Calculated properties

Compound & System & Functional & Remark & ²⁵Mg Fermi contact term a_iso [MHz] & Axial component b of the ²⁵Mg hyperfine tensor (A∥ = A_iso + 2b) [MHz] \\
\hline
rock salt magnesium oxide & rhodium at the magnesium position, charge -1, spin 1, about Oh symmetry, nucleus: Mg with 6 O at 1.97 to 2.12 Å, 4.25 Å from the atom with the most spin, mean of 6 alike & PBEsol on HSE06 geometries & the isotropic part lacks core polarization & -2.83 & -0.22 \\